Simulation summary

When the band of the O-H stretch of weakly hydrogen-bonded OH bonded to Si (3 modes per cell) at the reacting site before the step O-H* + Si(nPr)(OMe)3 → O-Si(nPr)(OMe)2* + MeOH on alpha-cristobalite SiO2 (101) surface carrying 4.9 × 10¹⁴ single silanols/cm² (1.6 nm² cell) is calculated with DFT (PBEsol) (remark: such values missed their lab check in r2SCAN+rVV10), the harmonic band position averaged over modes with intensities as weights is 3491 1/cm. We ran rev-vdW-DF2//r2SCAN+rVV10 on Cl2 adsorbate on non-crystalline InGaZnO4 with an areal density of 6.9 OH groups per nm² (coverage 0.86 per nm², intact) (remark: not checked against measurements; one small patch, and a learned potential made the glass; the surface is metastable, as it has a lower form) and found that its E_ads (negative for stable adsorption) is -0.59 eV. We ran transition-state theory on ωB97M-V//PBE0-D3(BJ) on the gas-phase reaction TaCl4(O2CH) → TaHCl4 + CO2 (remark: not checked against measurements) and found that its common logarithm of the unimolecular rate coefficient in the high-pressure limit (s⁻¹), 200 °C is -2.9, its common logarithm of the unimolecular rate coefficient in the high-pressure limit (s⁻¹), 300 °C is -0.1 and its common logarithm of the unimolecular rate coefficient in the high-pressure limit (s⁻¹), 400 °C is 2.0. When the reaction AlH2(N(CH3)2)* → AlH(N(CH3)2)* + H* on Al/Sc-terminated Al3Sc(111) is calculated with rev-vdW-DF2 (remark: this method puts whole depositions too far uphill), the Δ_rE for separately adsorbed species is -0.14 eV. We ran transition-state theory on r2SCAN+rVV10 on the reaction MoO2(acac)2 → MoO(acac)2* + O* (MoO2(acac)2 = bis(acetylacetonato)dioxomolybdenum) at a full inhibitor layer of acetic acid (bound by AcOH → C2H3O* + O* + ½ H2; 3.9 per nm²) on pristine Mo(110) (1.54 nm² cell, gas at 10 Pa) (remark: not checked against measurements; other bonds change too; the product can fall back, so it assumes a further step that takes 1 s; with estimated vibrations) and found that its common logarithm of the net per-site reaction rate in s⁻¹ at 150 °C, competition from other reactions ignored is 2.1, its common logarithm of the net per-site reaction rate in s⁻¹ at 250 °C, competition from other reactions ignored is 1.7 and its common logarithm of the net per-site reaction rate in s⁻¹ at 350 °C, competition from other reactions ignored is 1.4. When B on Ca's site in CaF2 [Fm-3m] is calculated with DFT (r2SCAN), the nearest-neighbour distance d_NN of B (neighbour: F), charge -3 is 1.46 angstrom and the B dopant offset from the lattice site at q = -3 is 1.77 angstrom. When the reaction Zn* + 2 F* → Zn vacancy + ZnF2(g) at a top Zn atom (originally bonded to 5 F) on ZnF2(110) (1.65 nm² cell) is calculated with RPBE//r2SCAN+rVV10 (remark: not checked against measurements), the desorption energy (E_des) of the etch product is 1.83 eV. We ran optB88-vdW//r2SCAN+rVV10 on tricarbonyl(cycloheptatriene)molybdenum adsorbed on Si(100)-(2×1), with one H on each dimer atom (1.18 nm² cell) (remark: not checked against measurements) and found that its molecular adsorption energy (negative if bound) is -0.71 eV. We ran r2SCAN+rVV10//rev-vdW-DF2 on the reaction SiBrCH3* → CH3* + SiBr* on Si-terminated C49-TiSi2(021) (axes a < c < b) (remark: not checked against measurements) and found that its Δ_rE for separately adsorbed species is -0.49 eV. When aqueous [VF7]²⁻ (pentagonal bipyramidal, singlet) is calculated with B3LYP-D4/C-PCM with no outer waters, the highest ν_harm is 591 1/cm. We ran rev-vdW-DF2 on the surface reaction CH2OH* → HCHO* + H* on the Si-terminated MnP-type RhSi(011) surface (axes b < a < c) (remark: this method missed its lab check) and found that its activation energy (E_a) relative to the adsorbed reactant state is 0.64 eV. We ran transition-state theory on CCSD(T)//PBE0-D3(BJ) on the gas-phase reaction Al(OMe)3 + NH3 → Al(NH2)(OMe)2 + MeOH (remark: not checked against measurements; the saddle lies below the separated products; the reactants first form a complex; the barrier from the reactants' complex may be much higher) and found that its log10(k_obs/s⁻¹) under pseudo-first-order conditions, 100 Pa co-reactant, 200 °C is 3.6, its log10(k_obs/s⁻¹) under pseudo-first-order conditions, 100 Pa co-reactant, 300 °C is 4.4 and its log10(k_obs/s⁻¹) under pseudo-first-order conditions, 100 Pa co-reactant, 400 °C is 4.8. We ran rev-vdW-DF2 on MoO(OH)Br2 on tetragonal MoSi2(112) with Si termination (remark: the surface itself rearranges) and found that its minimum bond length from adsorbed-species molybdenum to surface silicon is 2.53 angstrom, its nearest-neighbor distance from adsorbate Mo to surface Mo is 3.10 angstrom, its minimum bond length from adsorbed-species bromine to surface silicon is 2.36 angstrom, its minimum bond length from adsorbed-species oxygen to surface silicon is 1.71 angstrom, its minimum bond length from adsorbed-species oxygen to surface molybdenum is 2.13 angstrom and its largest Mo-Br bond length inside the adsorbate is 2.81 angstrom. When the gas-phase dissociative electron attachment e⁻ + Ir(EtCp) → Ir + EtCp⁻ is calculated with ωB97M-V//ωB97X-D3(BJ) (remark: not checked against measurements; includes a large, rough spin-orbit shift), the 0 K thermochemical limit for the reaction is 1.24 eV. We ran rev-vdW-DF2 on the surface reaction Ta(NH)Cl2(ads) + H(ads) → Ta(NH)Cl(ads) + HCl(ads) on N-terminated ε-TaN(10-11) (remark: a lower path, on which other bonds change too, may exist; the barrier may be far too high, as the path may not begin at the reactant's lowest pose; the saddle is mainly another motion than the bond's breaking; a reactant or product has no intact minimum) and found that its Ta-Cl separation at the saddle point for the dissociating bond is 4.11 angstrom, its Cl–H distance in the transition state, forming bond is 1.31 angstrom, its absolute value of the transition-state imaginary frequency, frozen slab is 202 1/cm, its net atomic Bader charges summed over the adsorbate in the transition state is -0.16 e and its zero-point energy correction to the forward activation energy is -0.05 eV. We ran DFT (r2SCAN) on copper [#225] (under a constant hydrostatic tension of 2 GPa, in tension along [111], other stresses relaxed, stress and strain counted from the hydrostatic state) (remark: past the first instability in r2SCAN) and found that its σ_true at 22.5% tensile strain is 22.2 GPa, its σ_true at 25% tensile strain is 21.8 GPa and its σ_true at 27.5% tensile strain is 21.3 GPa.